Computed values

formula  symmetry  case  method  remark  result
α-cristobalite SiO2(101) with 4.9 single silanols per nm²  -  O atom (in CH5O3Si; bonded to H and O; accepting an H bond from O, donating an H bond to O) of the adsorbed product of the step O-SiH2Me* + O3 → O-SiHMe(OOOH)* (earlier: SiH3Me binds at O-H and loses H as H2), coverage 0.61 per nm²  r²SCAN ΔSCF on r²SCAN+rVV10 geometries  not checked against measurements; the product may have lower forms; less sure, as electrons probably drifted into a level that the hole pulls down  O 1s binding energy minus that of O bonded to O in gaseous O3 -2.31 eV; final-state part of ΔBE(O 1s) vs. O bonded to O in O3(g) -1.27 eV
rutile TiO2  P42/mnm  Mo_Ti, charge +1, spin 1/2, about Cs symmetry, nucleus: O with 1 Mo at 1.79 Å and 2 Ti at 2.15 Å, 1.79 Å from the atom with the most spin  r²SCAN on HSE06 geometries  its structure isn't quite that of the measured centre  electric quadrupole interaction constant eQV_zz/h of O-17 0.33 MHz; Voronoi spin population of the atom -0.024 electrons
bare tetragonal SrTiO3(001), SrO-ended  -  etch step CH2F2(g) → CH2F (on 1 O and 1 Sr) + F (on 2 Sr), with the surface's Ti-O and Sr-O parted (CH2F2 breaking its C-F bond), 1.21 nm² cell  r²SCAN+rVV10  -  r(F-C) at the TS, bond broken 1.66 Å; lower bound on the imaginary frequency of the transition state 457 1/cm
amorphous oxide of Ga and Zn in the atomic ratio 1:2  -  O atom (neighbours Ga at 1.89 Å (which has 4 O), Ga at 1.90 Å (4 O), Zn at 2.07 Å (4 O)), non-defective cell, melt-quench realization 7, spectrum broadened by 1 eV, photon energies calibrated using the experimental ZnO peak  LAK with a full core hole on r²SCAN geometries  such values missed their lab check; a learned potential made the glass  oxygen K-edge XAS onset (0.25 Mb cross-section threshold) 532.46 eV; center of mass of the O K-edge XAS spectrum between 528 and 548 eV 538.46 eV; location of the 1st of 4 maxima in the O K-edge absorption cross-section 534.2 eV; position of the 2nd of 4 oxygen K-edge absorption peaks 536.8 eV; O K-edge absorption peak energy (3rd of 4 peaks) 539.5 eV; energy of the 4th of 4 peaks in the oxygen K-edge X-ray absorption spectrum 546.8 eV
α-Al2O3(0001) after chlorination, with 5.1 terminal Cl/nm² and 5.1 bridging OH/nm²  -  reaction O-H* + HfCl4 → O-HfCl3* + HCl (first ligand exchange), slab area 1.37 nm² per cell  HSE06-D3(BJ)//r²SCAN+rVV10  not checked against measurements; includes a rearrangement after desorption  desorption energy E_des of the gaseous product -0.22 eV
β-Si3N4(0001) covered with NH2 (6.0 nm⁻²) and NH (6.0 nm⁻²)  -  band of the antisymmetric Si-N stretch of NH bonded to two Si (one mode per cell) at the reacting site after the step Ru(dmbd)(CO)3 → Ru(dmbd)(CO)2* + CO (dmbd = 2,3-dimethylbutadiene), supercell cross-section 1.5 nm²  rev-vdW-DF2  not checked against measurements; the product may have lower forms  integrated IR absorption intensity per cell, polarised along the surface normal 0.1 km/mol
an extra O atom in amorphous WN  -  in one cell, at the highest saddle of the easiest endless path, with nearby atoms W 2.02, W 2.10, W 2.16, W 2.28 Å away, without zero-point energy  RPBE on rescaled r²SCAN geometries  not checked against measurements; one hop may have a higher saddle; an unconverged hop may be higher; for H in metallic glasses such barriers are mostly above the measured ones; a learned potential made the glass  Ea,diff 2.35 eV
amorphous Ga-Zn oxide (Ga:Zn = 2:1)  -  O atom (bonded to 3 Ga; 2.84 Å from the defect) at an O vacancy holding one H (charge -1; as H on metal; the missing O was bonded to 2 Ga and 1 Zn; nearest metals Zn at 1.8 Å, Ga at 1.8 Å, Ga at 2.4 Å, Ga at 3.0 Å and Ga at 3.2 Å)  HSE06 on r²SCAN geometries  such values missed their lab check; a learned potential made the glass; it may ionize in a larger cell; metals trap two of the electrons  C_Q(¹⁷O) 5.93 MHz
MgF2(110)  -  ligand transfer F* + BCl3 → Cl* + BFCl2, which hands Cl to a top Mg atom (originally bonded to 5 F; already with 1 Cl in place of as many F), 1.58 nm² cell  HSE06-D3(BJ)//r²SCAN+rVV10  not checked against measurements  binding energy of the reactant on the surface before reaction (negative if bound) -1.10 eV; reaction energy before product desorption, relative to the separated reactants -0.37 eV
C  Fd-3m  nearest-neighbor Mg_C–V_C pair, charge -2, spin 1, about D3d symmetry, nucleus: C with 4 C at 1.53 to 1.55 Å, 2.43 Å from the atom with the most spin, mean of 6 alike  DD-PBE0 on HSE06 geometries  -  A_iso(¹³C) 6.30 MHz; axial component b of the carbon-13 hyperfine tensor (A∥ = a + 2b) 1.09 MHz; Voronoi spin population of the atom 0.015 electrons
MoCl4 on O-precovered Mo(321) (10.8 O/nm²)  -  cell cross-section 1.11 nm^2  r²SCAN+rVV10//rev-vdW-DF2  the same calculation in rev-vdW-DF2 missed its lab check on clean surfaces; the layer rearranges into a higher form than its reference, and a lower one may exist; it may split as it lands; an adsorbed state may be short-lived  shift in adsorption energy vs. the clean surface (positive if weaker) 2.67 eV
fluorinated monoclinic ZrO2(001), with 7.5 bridging F per nm²  -  etch step *ZrF2 + HCl(g) → *ZrF2-Cl + H (on 1 O) (HCl splitting its H-Cl bond), 1.07 nm² cell  r²SCAN+rVV10  -  ZPE correction to the reaction energy (separated reactants → product) 0.14 eV
bare Cu(100) slab  -  surface Cu atom (bonded to H and 8 Cu; level with the adsorbate-free surface's top heavy atom; one of 4 alike) beside reacted HBr (split into Br (on Cu) and H (on Cu)), adsorbed at an areal density of 0.99/nm²  r²SCAN on r²SCAN+rVV10 geometries  other products may be lower  ground-state Bader charge of Cu 0.06 e; Bader charge on core-ionised Cu, counting the hole's positive charge 0.52 e
Zr atom inserted into amorphous W39Si23N38  -  relaxed from the largest voids, site-averaged  r2SCAN  a learned potential made the glass  Bader effective charge of Zr at its stable site, positive for electron loss 1.97 e; atomic volume of Zr at its relaxed site from Bader analysis 12.5 Å3; m_Zr at the local minimum 0 Bohr magnetons; equilibrium distance between Zr and the closest atom 2.14 Å
Cu2O  Pn-3m  nearest-neighbor N_O–Zn_Cu pair, charge 0, atom: Zn with 1 N at 1.83 Å and 1 O at 1.86 Å, part of the defect  r²SCAN ΔSCF  such values missed their lab check, which had only other elements; less sure, as charge may have moved towards the hole  Zn 2p core-level shift with respect to Zn_Cu in the +1 charge state -0.81 eV; final-state relaxation contribution to the Zn 2p BE shift (reference: Zn on the Cu sublattice at charge +1) -0.13 eV
the gas-phase abstraction MoO2Br2 + GeH3 → MoO2Br + GeH3Br  -  -  collision-limit rate theory on PBE0-D3(BJ)//ωB97X-D3(BJ)  not checked against measurements; no saddle was found, and the real rate may be far lower  decadic logarithm of an upper limit on the reaction rate constant in cm³ per molecule per second at 100 °C in the high-pressure limit -9.7; decadic logarithm of an upper limit on the reaction rate constant in cm³ per molecule per second at 200 °C in the high-pressure limit -9.6; decadic logarithm of an upper limit on the reaction rate constant in cm³ per molecule per second at 300 °C in the high-pressure limit -9.5; decadic logarithm of an upper limit on the reaction rate constant in cm³ per molecule per second at 400 °C in the high-pressure limit -9.5